| crystal | system | functional | remark | intrinsic-atomic-orbital (IAO) charge of Zn (ground state) [e] |
|---|---|---|---|---|
| a-Al2O3 on a-InGa3Zn2O8 | Zn atom (bonded to 4 O at 1.89 to 2.02 Å; 2.6 Å from the defect's centre; 5.6 Å into the amorphous InGa3Zn2O8 from the interface) at an O vacancy (charge +2; 6.5 Å into the amorphous InGa3Zn2O8 from the interface) in a stack | HSE06 | one small model of the interface; includes a wider rearrangement of the stack; atoms move off their sites | 1.52 |